DFT results

Crystal; Space group; Case; Method; Remark; Result
GaAs; F-43m; Fe substituting for Ga at an intrinsic stacking fault (ISF) on (111), defect charge 0, its bulk site taken as zero; HSE06 on r²SCAN geometries (VASP); not checked against measurements; "site energy (0.4 Å from the fault's middle towards the cation face, in hexagonal stacking) -0.034 eV; site energy (2.9 Å from the fault's middle towards the anion face, in hexagonal stacking) -0.028 eV"
amorphous InGaZnO4 with 6.9 OH per nm²; -; "reaction O-[C3H9Si]* + HfCl4 → O-HfCl3* + [C3H9Si]Cl at a full inhibitor layer of (dimethylamino)trimethylsilane (bound by SiMe3(NMe2) + H* → SiC3H9* + C2H7N; 3.4 per nm²), less one molecule per cell,, 1.16 nm² cell, gas at 10 Pa"; transition-state theory on r²SCAN+rVV10; "not checked against measurements; one patch of a glass that a learned potential made; the slab has a lower form; with estimated vibrations"; "log10 of the prefactor of the reaction from the adsorbed state in s⁻¹ (250 °C) 11.8; log10 of the rate constant of the reaction from the adsorbed state in s⁻¹ (250 °C) 1.6"
SiOCH, modeled as methylated amorphous SiO2 with 2.8 Si-CH3 and 1.4 OH per nm²; -; "H2 adsorbed on a full inhibitor layer of hexamethyldisilazane (bound by SiMe3(NHSiMe3) + H* → SiC3H9* + SiC3H11N; 0.7 per nm²), 1.45 nm² supercell"; optB88-vdW//r²SCAN+rVV10; "r2SCAN+rVV10 missed its lab check on layers' densities and losses; one patch of a glass that a learned potential made; the slab may have a lower form"; molecular adsorption energy (negative if bound) -0.11 eV
amorphous oxide with a metal composition of In:Ga:Zn = 5:1:6; -; "O atom (neighbours Zn at 1.96 Å (which has 3 O), Zn at 1.97 Å (4 O), In at 2.11 Å (5 O), In at 2.16 Å (5 O); 2.71 Å from the defect) at an O vacancy (charge 0; the missing O was bonded to 2 In and 2 Zn; nearest metals Zn at 1.7 Å, In at 1.8 Å, In at 2.0 Å, Zn at 2.4 Å and Zn at 3.1 Å), spectral broadening 1 eV, measured ZnO peak used as the energy calibration standard"; r²SCAN with half a core hole; "such values missed their lab check; a learned potential made the glass"; "onset of the O K-edge absorption (where the cross-section reaches 0.25 Mb) 532.07 eV; centroid of the O K-edge absorption (over 528 to 548 eV) 538.47 eV; peak energy of the O K-edge absorption (1st of 5 peaks) 533.9 eV; peak energy of the O K-edge absorption (2nd of 5 peaks) 536.2 eV; peak energy of the O K-edge absorption (3rd of 5 peaks) 538.1 eV; peak energy of the O K-edge absorption (4th of 5 peaks) 541.0 eV"
the gas-phase reaction GeMe3(NEt2) → GeHMe3 + EtN=CHMe; -; -; transition-state theory on CCSD(T)//PBE0-D3(BJ); not checked against measurements; "log10 of the high-pressure rate constant in s⁻¹ (200 °C) -22.0; log10 of the high-pressure rate constant in s⁻¹ (300 °C) -15.8; log10 of the high-pressure rate constant in s⁻¹ (400 °C) -11.5"
tetragonal (P42/nmc) phase of HfO2 doped with Pb on 6.25% of cation sites, with 3.12% of the O sites vacant for charge compensation; -; relaxed lattice parameters and positions (zero stress), one Hf30Pb2O62 SQS, no configurational averaging; r²SCAN+rVV10; "not checked against measurements; the tetragonal cell is distorted, and is tetragonal only on average"; "Hill bulk modulus 212 GPa; Hill shear modulus 81 GPa"
adsorbate-free MgO(100); -; "etch step *Mg + *OH + HBr(g) → *Mg-Br + H2O(g) (HBr turning OH into H2O; once the site has reacted with 1 HBr), 1.41 nm² surface cell"; rev-vdW-DF2//r²SCAN+rVV10; "not checked against measurements; a barrierless path may exist"; "activation barrier (from the adsorbed state) 0.99 eV; transition-state energy (relative to the separated reactants) 0.35 eV; reverse barrier (from the adsorbed products) 0.02 eV; overall barrier (largest rise from any state to a later one, desorption included) 1.20 eV"
wurtzite GaN with Y on 16.7% of the cation sites; -; (0001) film at -2% biaxial strain, one quasi-random Ga40Y8N48 cell; PBEsol; not checked against measurements; "lattice constant a 3.222 Å; lattice constant c 5.336 Å"
the gas-phase dissociative electron attachment e⁻ + InMe3(C2H4) → InMe2(C2H4)⁻ + CH3; -; -; r²SCAN-D4//ωB97X-D3(BJ); not checked against measurements; thermochemical threshold energy at 0 K 1.60 eV
gas-phase reaction e + TiCl4(CO) → CO⁺ + TiCl4 + 2e; -; -; PBE0-D3(BJ)//ωB97X-D3(BJ); not checked against measurements; thermochemical threshold energy at 0 K 14.02 eV
monoclinic HfO2(010) sandwiched between W(110) electrodes with 5.6 additional O atoms/nm²; -; "O atom (bonded to 2 Hf at 2.02 to 2.05 Å and 1 W at 2.05 Å; 1.9 Å into the monoclinic HfO2(010) from the electrode's outer plane) in a stack"; r²SCAN ΔSCF; "atoms' shifts narrowly missed their lab check; one small model of the interface; the oxide's binding energies are probably too high"; core-level O 1s binding energy (from the Fermi level, calibrated to one measured line) 530.80 eV
GaN (space group P63mc) with 2.08% Ge occupancy of the Ga sites (9.2×10²⁰ Ge atoms per cm³); -; periodically repeated neutral impurity with 3m point symmetry, at the pure host's r2SCAN lattice constants; r²SCAN; not checked against measurements; "mean nearest-neighbor distance of Ge 1.887 Å; shortest nearest-neighbor distance of Ge 1.885 Å; longest nearest-neighbor distance of Ge 1.892 Å; displacement of Ge from the lattice site 0.00 Å; mean nearest-neighbor distance of the replaced atom in the undoped host 1.948 Å"